Computed values

amorphous HfO<sub>2</sub> sandwiched between Ti<sub>3</sub>AlC(001) electrodes, Al atom (bonded to 1 C at 2.17 Å, 5 Ti at 2.90 to 3.06 Å and 1 Hf at 3.33 Å; bonded to the added C; in the electrode's outer plane) at C on O's site (0.4 Å outside the electrode's outer plane) in a stack; PBEsol ΔSCF on r²SCAN geometries (remark: atoms' shifts narrowly missed their lab check; one small model of the interface; includes a wider rearrangement of the stack; atoms move off their sites; the stack's own moments are left out); core-level Al 2p binding energy (from the Fermi level, calibrated to one measured line) 72.94 eV